Computed values

ωB97X-D3(BJ) gives gaseous ZrCpH3 (name: (cyclopentadienyl)trihydridozirconium) a largest ∠H–Zr–H of 112 degrees.